compound & symmetry & theory & remark & formation energy from the elements [eV per atom] \\
\hline
Sc4Ir2Zn & R-3m, #166 & DFT (PBEsol) & - & -0.71 \\
PbCd3Se3Te & Pmm2 & PET-OMAD-S (machine-learned potential) & - & -0.43 \\
Hf2Cu2GeSiSb2 & P-4m2, #115 & HSE06 hybrid DFT & - & -0.40 \\
LaAg2Ga2 & I4/mmm, #139 & PET-OMat-S (machine-learned potential) & - & -0.42 \\
AgAlPbS4 & C2 & r2SCAN meta-GGA & - & -0.52 \\
Ti2NbAl5 & I4/mmm, #139 & DFT-LDA & - & -0.40 \\
NbCo2Al5 & I4/mmm, #139 & N12 & - & -0.55 \\
TiNbTe & P4/nmm & SOGGA & doubtful: it includes the strain energy of another functional's geometry & -0.48 \\
Pt2Te & P63/mmc, #194 & MS2 & doubtful: it includes the strain energy of another functional's geometry & -0.18 \\
La6GeBi2 & Amm2, #38 & r2SCAN meta-GGA & - & -0.82 \\
TaNiGe & P-62m, #189 & TPSS & doubtful: it includes the strain energy of another functional's geometry & -0.40 \\
Ge2SnC2 & Ima2, #46 & r2SCAN meta-GGA & - & 0.71 \\
Ga2Sb4N3P3 & P3m1 & HSE06 hybrid DFT & - & 0.34 \\
ZrSnPtTe6 & Cm, #8 & MACE-MPA-0 (machine-learned potential) & - & -0.46 \\
Nb3Pt2 & I4/mmm, #139 & RPA@r2SCAN & - & -0.47 \\
Heusler NbCo2Al & Fm-3m & RPA@PBEsol & doubtful: it includes the strain energy of another functional's geometry & -0.38 \\
Sc2TaCo2 & Cmmm, #65 & MACE-MPA-0 (machine-learned potential) & - & -0.16 \\
CuSnPAs & I212121 & PET-OMat-S (machine-learned potential) & - & -0.02 \\
Ti3Fe4Ga & P4/mmm & PET-OMat-S (machine-learned potential) & - & -0.37 \\
Cu3In2Bi & Amm2, #38 & WC & doubtful: it includes the strain energy of another functional's geometry & 0.17 \\
Pt2Si3 & P-3m1 & HSE06 hybrid DFT & doubtful: it includes the strain energy of another functional's geometry & -0.38 \\
AgPtCuAl5 & P4mm, #99 & SCAN & doubtful: it includes the strain energy of another functional's geometry & -0.38 \\
Ba2CdPBi & Cmc21 & r2SCAN meta-GGA & doubtful: this method may have relaxed the cell to another structure than the given one & -0.99 \\
C17H10N5O8S4 & P-1, #2 & optB88-vdW & doubtful: it includes the strain energy of another functional's geometry & -0.18 \\
VRh & Pmma & TPSS & doubtful: it includes the strain energy of another functional's geometry & -0.33 \\
RbBaCl3 & R-3, #148 & mBEEF & doubtful: it includes the strain energy of another functional's geometry & -2.64 \\
Ge5S4Se6 & C2/m, #12 & rev-vdW-DF2 & - & -0.20 \\
Al2H2FBr3 & P3m1, #156 & r2SCAN+D3(BJ) & - & -0.82 \\
Cr2PdCu & P4/mmm & r2SCAN meta-GGA & - & 0.05 \\
NaLa2O3H & Immm, #71 & RPA@r2SCAN & - & -2.45 \\
Co5Ga3 & Cmmm, #65 & DFT-LDA & - & -0.23 \\
Ba2Ni3PtP8 & P-4m2, #115 & DFT (PBEsol) & - & -0.75 \\